Task: estimate the scalar-relativistic CCSD(T) result for a pair of neutral N and Ge atoms in vacuum (lowest state found, impact parameter b = 0, vs. E<sub>cm</sub>) (remark: not checked against measurements).
Answer: closest-approach distance at 1 eV 1.323 Å, closest-approach distance at 3 eV 1.275 Å, closest-approach distance at 10 eV 1.166 Å, closest-approach distance at 30 eV 1.008 Å, closest-approach distance at 100 eV 0.781 Å and closest-approach distance at 300 eV 0.568 Å

Q: What does scalar-relativistic r2SCAN give for a pair of neutral Ga and Pd atoms in vacuum (lowest state found, impact parameter b = 0, vs. E<sub>cm</sub>) (remark: not checked against measurements)?
A: The closest-approach distance at 1000 eV is 0.621 Å and the closest-approach distance at 3000 eV is 0.4498 Å.